| crystal | case | theory | remark | shortest bond from adsorbate O to surface W [Å] |
|---|---|---|---|---|
| OH + bare WC(0001) (W-terminated) system | coverage 1.14 × 10¹⁴ cm⁻², molecular state | vdW-DF2 | at best metastable, as a reacted form is lower in r2SCAN+rVV10 | 2.23 |